Computed values

formula & symmetry & theory & computed E_g^dir [eV] & D_calc [g/cm^3] & signed distance to the hull of all other phases (positive above) [meV atom⁻¹] \\
\hline
orthorhombic Cd2HgTe3 & Imm2, no. 44 & HSEsol & 0.96 & 6.59 & 3 \\